C15 ZrMo2 [Fd-3m, no. 227] was studied in GGA-PBE, where its DOS within ~0.2 eV of EF equals 0.561 states/eV per atom. tetragonal ordered MoGe0.5Si1.5 [P4mm, no. 99] was studied in GGA-PBE, where its DOS within ~0.2 eV of EF equals 0.107 states/eV per atom. Within DFT-LDA, tetragonal CaNi2P2 [I4/mmm, no. 139] is found to have a DOS within ~0.2 eV of EF of 0.422 states/eV per atom. Within optB86b-vdW, cubic AgAl [P2_13, no. 198] is found to have a DOS within ~0.2 eV of EF of 0.245 states/eV per atom. rhombohedral TaVWC2 [R3m, no. 160] (in the unit cell of HfVWC2) was studied in GGA-PBEsol, where its DOS within ~0.2 eV of EF equals 0.657 states/eV per atom, its direction-averaged Drude plasma frequency equals 5.571 eV, its intraband plasma frequency ωp (E ∥ ab) equals 5.229 eV, its c-axis unscreened plasma energy equals 6.197 eV, its product of resistivity and electron mean free path, averaged over directions equals 7.793 10⁻¹⁶ Ω m² and its in-plane ρλ product equals 8.422 10⁻¹⁶ Ω m². epsilon-titanium hydride [I4/mmm, no. 139] was studied in GGA-PBE, where its DOS within ~0.2 eV of EF equals 0.521 states/eV per atom and its relative energy (fluorite-type polymorph taken as zero) equals -0.66 meV per atom. hexagonal LiAg [P-6m2, no. 187] was studied in r2SCAN meta-GGA, where its DOS within ~0.2 eV of EF equals 0.307 states/eV per atom, its ⟨vF⟩ equals 10.56 10⁵ m/s, its direction-averaged Drude plasma frequency equals 7.747 eV, its intraband plasma frequency ωp (E ∥ ab) equals 8.069 eV, its c-axis unscreened plasma energy equals 7.060 eV and its product of resistivity and electron mean free path, averaged over directions equals 9.326 10⁻¹⁶ Ω m². cubic V (vanadium) [Im-3m, no. 229] was studied in GGA-PBEsol, where its DOS within ~0.2 eV of EF equals 1.708 states/eV per atom, its ⟨vF⟩ equals 4.102 10⁵ m/s, its direction-averaged Drude plasma frequency equals 8.433 eV and its product of resistivity and electron mean free path, averaged over directions equals 3.367 10⁻¹⁶ Ω m². In experiments on V (Im-3m), the plasma energy is 5.2 eV. Within GGA-PBEsol, tetragonal Ti2Cd [I4/mmm, no. 139] is found to have a DOS within ~0.2 eV of EF of 0.682 states/eV per atom, a ⟨vF⟩ of 2.792 10⁵ m/s, an isotropic shear modulus μ (Hill approximation) of 37.24 GPa, a polycrystalline Young's modulus (Hill) of 99.79 GPa, a C11 of 210.0 GPa and a C12 of 31.14 GPa. tetragonal NaFeAs (sodium iron arsenide) [P4/nmm, no. 129] was studied in LDA (VWN), where its DOS within ~0.2 eV of EF equals 0.531 states/eV per atom. NbSiAs [P4/nmm] (-3.6% biaxial strain in the (001) plane, other dimensions held) was studied in GGA-PBE, where its DOS within ~0.2 eV of EF equals 0.188 states/eV per atom, its E(ε) − E(0) equals 55.66 meV per atom and its mean in-plane stress σ∥ (positive = tensile) equals -16.32 GPa. Within GGA-PBEsol, tetragonal Zr2Ni [I4/mcm, no. 140] (+2.4% axial strain in the [100] direction) is found to have a DOS within ~0.2 eV of EF of 1.035 states/eV per atom, a direction-averaged Drude plasma frequency of 3.235 eV, a product of resistivity and electron mean free path, averaged over directions of 13.21 10⁻¹⁶ Ω m², an E(ε) − E(0) of 2.556 meV per atom and a uniaxial stress σ (positive in tension) of 1.864 GPa. Within GGA-PBEsol, tetragonal TaIrCo2 [P4/mmm, no. 123] is found to have a DOS within ~0.2 eV of EF of 0.815 states/eV per atom, a ⟨vF⟩ of 3.112 10⁵ m/s, an isotropic shear modulus μ (Hill approximation) of 164.5 GPa, a polycrystalline Young's modulus (Hill) of 417.0 GPa, a C11 of 462.2 GPa and a C12 of 256.2 GPa. rhombohedral ZrTiC [R3m, no. 160] was studied in DFT-LDA, where its DOS within ~0.2 eV of EF equals 0.501 states/eV per atom and its ⟨vF⟩ equals 3.397 10⁵ m/s. Within GGA-PBE, rhombohedral Y2C (diyttrium carbide) [R-3m, no. 166] (+1.5% axial strain in the [0001] direction) is found to have a DOS within ~0.2 eV of EF of 0.914 states/eV per atom, a ⟨vF⟩ of 2.252 10⁵ m/s, an E(ε) − E(0) of 1.490 meV per atom and a uniaxial stress σ (positive in tension) of 1.378 GPa. Within GGA-PBEsol, trigonal Cu2Al3 [P-3m1, no. 164] ((0001) biaxial strain, ε∥ = +2%, ε⊥ = 0) is found to have a DOS within ~0.2 eV of EF of 0.280 states/eV per atom, a direction-averaged Drude plasma frequency of 6.146 eV, an intraband plasma frequency ωp (E ∥ ab) of 6.392 eV, a c-axis unscreened plasma energy of 5.622 eV, a product of resistivity and electron mean free path, averaged over directions of 12.30 10⁻¹⁶ Ω m² and an in-plane ρλ product of 11.55 10⁻¹⁶ Ω m². hexagonal AlHfC2 [P-6m2, no. 187] was studied in r2SCAN meta-GGA, where its DOS within ~0.2 eV of EF equals 0.610 states/eV per atom and its ⟨vF⟩ equals 4.127 10⁵ m/s. Within GGA-PBEsol, trigonal SrCd2Sb2 [P-3m1, no. 164] (remark: doubtful) is found to have a DOS within ~0.2 eV of EF of 0.023 states/eV per atom. Within DFT-LDA, Li3Zn2 [R-3m] is found to have a DOS within ~0.2 eV of EF of 0.344 states/eV per atom. Within GGA-PBE, rock-salt ScAs [Fm-3m] is found to have a DOS within ~0.2 eV of EF of 0.136 states/eV per atom, a direction-averaged Drude plasma frequency of 2.913 eV and a product of resistivity and electron mean free path, averaged over directions of 41.42 10⁻¹⁶ Ω m². L12 LaPd3 [Pm-3m] was studied in GGA-PBEsol, where its DOS within ~0.2 eV of EF equals 0.236 states/eV per atom, its direction-averaged Drude plasma frequency equals 4.585 eV and its product of resistivity and electron mean free path, averaged over directions equals 18.62 10⁻¹⁶ Ω m². AlB2-type HfB2 [P6/mmm] (at 5 GPa) was studied in r2SCAN meta-GGA, where its DOS within ~0.2 eV of EF equals 0.094 states/eV per atom, its direction-averaged Drude plasma frequency equals 4.881 eV, its intraband plasma frequency ωp (E ∥ ab) equals 4.964 eV, its c-axis unscreened plasma energy equals 4.712 eV, its product of resistivity and electron mean free path, averaged over directions equals 21.50 10⁻¹⁶ Ω m² and its in-plane ρλ product equals 20.82 10⁻¹⁶ Ω m². Within GGA-PBE, tetragonal TiAl (titanium aluminide) [I4_1/amd, no. 141] is found to have a DOS within ~0.2 eV of EF of 0.561 states/eV per atom and a ⟨vF⟩ of 3.044 10⁵ m/s. Within GGA-PBEsol, fcc gold ((001) plane strained biaxially by -2%) is found to have a DOS within ~0.2 eV of EF of 0.283 states/eV per atom, a ⟨vF⟩ of 13.44 10⁵ m/s, a direction-averaged Drude plasma frequency of 8.973 eV, an intraband plasma frequency ωp (E ∥ ab) of 8.971 eV, a c-axis unscreened plasma energy of 8.977 eV and a product of resistivity and electron mean free path, averaged over directions of 8.331 10⁻¹⁶ Ω m². As measured, unstrained Au (Fm-3m) has a plasma energy of 9 eV, a plasma energy of 9 eV (approximate, Drude plasma energy) and a plasma energy of 9.06 eV (Drude fit to measured dielectric function). B2 PdBe was studied in GGA-PBE, where its DOS within ~0.2 eV of EF equals 0.419 states/eV per atom, its ⟨vF⟩ equals 6.009 10⁵ m/s, its isotropic shear modulus μ (Hill approximation) equals 65.11 GPa, its polycrystalline Young's modulus (Hill) equals 173.9 GPa, its C11 equals 241.5 GPa and its C12 equals 142.9 GPa. Within GGA-PBEsol, TaAs [P-62m] is found to have a DOS within ~0.2 eV of EF of 0.363 states/eV per atom, a direction-averaged Drude plasma frequency of 2.613 eV, an intraband plasma frequency ωp (E ∥ ab) of 2.664 eV, a c-axis unscreened plasma energy of 2.507 eV, a product of resistivity and electron mean free path, averaged over directions of 26.23 10⁻¹⁶ Ω m² and an in-plane ρλ product of 25.40 10⁻¹⁶ Ω m². Within GGA-PBE, tetragonal ZrIrSi3 [I4mm, no. 107] (in the unit cell of LaIrSi3) is found to have a DOS within ~0.2 eV of EF of 0.488 states/eV per atom. A15 Nb3Os was studied in GGA-PBE, where its DOS within ~0.2 eV of EF equals 0.658 states/eV per atom. hexagonal RuIr [P-6m2, no. 187] (in the unit cell of LiIr) was studied in DFT-LDA, where its DOS within ~0.2 eV of EF equals 0.846 states/eV per atom. Within r2SCAN meta-GGA, B2 RuAl [Pm-3m] (-2% biaxial strain in the (001) plane) is found to have a DOS within ~0.2 eV of EF of 0.715 states/eV per atom, a ⟨vF⟩ of 6.003 10⁵ m/s, a direction-averaged Drude plasma frequency of 8.195 eV, an intraband plasma frequency ωp (E ∥ ab) of 8.169 eV, a c-axis unscreened plasma energy of 8.247 eV and a product of resistivity and electron mean free path, averaged over directions of 5.481 10⁻¹⁶ Ω m². Within GGA-PBE, trigonal HfWSi [P3m1, no. 156] is found to have a DOS within ~0.2 eV of EF of 0.486 states/eV per atom and a ⟨vF⟩ of 3.329 10⁵ m/s. Zr2TaC2N [P-3m1] was studied in GGA-PBE, where its DOS within ~0.2 eV of EF equals 0.278 states/eV per atom.